{"compound": "monoclinic Sr16Pb7TiO32", "space_group": "P2/m", "method": "DFT (r2SCAN)", "density [g/cm³]": 6.55, "cohesive energy [eV/atom]": 4.96}